* In2Te3, sheet, -2% biaxial strain in its plane: DFT-PBEsol computed band gap 0.00 eV
* rocksalt TiN: DFT-PBE density of states at the Fermi level 0.431 states/eV per atom, mean Fermi velocity 7.007 10⁵ m/s
* BaSrHfTiO6 (space group I-4, No. 82): SevenNet-l3i5 (machine-learned potential) energy of formation -3.23 eV per atom
* Ge2ZrSnO6 (space group R3m, No. 160): DFT-PBEsol hole mass (harmonic mean over directions) 2.001 m_e
* ZrTaTi2Si4 (space group Pmm2), at 9 GPa: DFT-PBEsol volume 14.5 Å³ per atom
* W4CoAg (space group R-3m, No. 166): DFT (LDA) (remark: doubtful: it includes the strain energy of another functional's geometry) energy of formation 0.80 eV per atom
* In3GaAlN5 (space group Cm, No. 8): DFT-PBE mean electron mass 0.06 electron masses
* K2ReCl3Br3 (space group R3m, No. 160): DFT-PBE lowest optical phonon at the zone centre (negative if imaginary) -35.63 cm⁻¹
* Ti3Ta3C4Si2 (space group P3m1, No. 156), +0.8% biaxial strain in the (0001) plane: DFT-PBE strain normal to the (0001) plane -0.695 %
* MoReS4, free-standing 2D crystal, +3% biaxial strain in its plane: DFT (LDA) mean distance to the nearest neighbour 2.369 Å, height between the outermost atoms 3.157 Å, shortest distance from Re to its first shell of neighbours 2.353 Å, longest distance from Re to its first shell of neighbours 2.387 Å
* Sn3Ge5 (space group Cm): PET-OMat-S (machine-learned potential) volume 28.7 Å³ per atom
* V2MoO8, sheet, -0.5% uniaxial strain along a shortest lattice vector: DFT-PBEsol (remark: doubtful) electron affinity 7.16 eV
* Zr2CoNiIn (space group Cmmm, No. 65), +0.75% biaxial strain in the (001) plane: PET-OMat-S (machine-learned potential) energy relative to the unstrained cell 0.971 meV/atom, mean in-plane stress, positive in tension 1.198 GPa
* GaSb (space group P4/mmm, No. 123), on the lattice of AlSb: DFT-PBEsol computed band gap 0.00 eV [experiment: unstrained GaSb (sphalerite, F-43m): band gap 0.68 eV (298 K)]
* La3RuAl2O9 (space group P4/mmm, No. 123): DFT (r2SCAN) computed band gap 0.00 eV
* AlB3N2P2 (space group Pmm2, No. 25): r²SCAN0 computed band gap 1.83 eV